Calculated properties

Formula, Symmetry, Case, Theory, Result
NpAs₂, P4/nmm, "neutral As-site vacancy (V(As)) (5-fold site), 24-atom cell", DFT-LDA, electronic density of states near the Fermi level (within about 0.4 eV) 2.154 states/eV per atom; spin polarization ratio near the Fermi energy 81.55 %; net spin magnetisation per cell 24.57 μB; maximum atom-resolved spin moment 3.187 μB
Fe₁₁Si₅, Pm-3m, "Au on the Si site (Au(Si)) (site 2 of 3), 1 in 10", AM05, electronic density of states near the Fermi level (within about 0.4 eV) 0.966 states/eV per atom; spin polarization ratio near the Fermi energy -6.53 %; net spin magnetisation per cell 33.44 μB; maximum atom-resolved spin moment 2.657 μB
AlPt₂ScCa, I-4m2, "neutral Ca antisite on the Sc site (Ca(Sc)), 45-atom cell", r2SCAN meta-GGA, electronic density of states near the Fermi level (within about 0.4 eV) 0.517 states/eV per atom
Pt₃MnSr₂Si₄, P-4m2, "Ga on the Si site (Ga(Si)) (site 3 of 3), 12.5% Ga", HSE06 hybrid DFT, electronic density of states near the Fermi level (within about 0.4 eV) 0.360 states/eV per atom; spin polarization ratio near the Fermi energy 5.30 %; net spin magnetisation per cell 7.416 μB; maximum atom-resolved spin moment 4.146 μB
Sn₂AgPdLa, P4/nmm, "neutral H interstitial (Hᵢ), 30-atom cell", DFT (PBEsol), electronic density of states near the Fermi level (within about 0.4 eV) 0.408 states/eV per atom
GaPtV, Cmcm, -, DFT (PBEsol), electronic density of states near the Fermi level (within about 0.4 eV) 0.876 states/eV per atom; maximum atom-resolved spin moment 1.264 μB
InLaMgSr, F-43m, "neutral Mg antisite on the La site (Mg(La)), 32-atom cell", HSE06 hybrid DFT, electronic density of states near the Fermi level (within about 0.4 eV) 0.505 states/eV per atom
NiCo₈B₂Si₄, I-42m, "neutral B-site vacancy (V(B)), 30-atom cell", r2SCAN meta-GGA, electronic density of states near the Fermi level (within about 0.4 eV) 0.849 states/eV per atom